Calculated properties

Compound, Symmetry, Case, Theory, Remark, Result
W2SeS2Te, Cm, +0.5% uniaxial strain along [001], r2SCAN+rVV10, -, "energy relative to the unstrained cell 0.305 meV/atom; uniaxial stress, positive in tension 0.957 GPa"
TiNbMoZn intermetallic, P4mm, -1% uniaxial strain along [001], PET-OMat-S (machine-learned potential), -, "energy relative to the unstrained cell 0.610 meV/atom; uniaxial stress, positive in tension -1.168 GPa"
rock-salt MgO, -, +4.5% shear strain between [001] and [110], r²SCAN, -, energy relative to the unstrained cell 9.196 meV/atom; shear stress 7.051 GPa
rock-salt CsF, Fm-3m, +0.75% biaxial strain in the (001) plane, r²SCAN, -, "energy relative to the unstrained cell 0.261 meV/atom; mean in-plane stress, positive in tension 0.415 GPa"
B3N2P, Imm2, +3.6% biaxial strain in the (100) plane, MACE-MPA-0 (machine-learned potential), doubtful: it relaxed to a cell whose proportions differ from the given one's by over 8%, "energy relative to the unstrained cell 34.20 meV/atom; mean in-plane stress, positive in tension 18.98 GPa"
LaYO3, P3m1, "-2.25% biaxial strain in the (0001) plane, other dimensions held", r²SCAN, -, "energy relative to the unstrained cell 19.09 meV/atom; mean in-plane stress, positive in tension -9.190 GPa"
InAl2As3, Imm2, -3.6% biaxial strain in the (001) plane, PBEsol, -, "energy relative to the unstrained cell 20.61 meV/atom; mean in-plane stress, positive in tension -3.874 GPa"
cesium actinium selenide CsAcSe2, P6_3/mmc, +0.8% biaxial strain in the (11-20) plane, r²SCAN, -, "energy relative to the unstrained cell 0.902 meV/atom; mean in-plane stress, positive in tension 0.460 GPa"
cesium calcium phosphide CsCaP, P4/nmm, -1% biaxial strain in the (001) plane, BEEF-vdW, -, "energy relative to the unstrained cell 1.018 meV/atom; mean in-plane stress, positive in tension -0.439 GPa"
Zn2STe, P-4m2, -0.8% uniaxial strain along [001], PET-OMAD-S+D3(BJ) (machine-learned potential), -, "energy relative to the unstrained cell 0.266 meV/atom; uniaxial stress, positive in tension -0.443 GPa"
rutile SnO2, -, -1% uniaxial strain along [001], PBEsol, -, "energy relative to the unstrained cell 1.219 meV/atom; uniaxial stress, positive in tension -3.088 GPa"
BeCN2, I-4m2, -1% uniaxial strain along [001], LDA, -, "energy relative to the unstrained cell 1.297 meV/atom; uniaxial stress, positive in tension -4.237 GPa"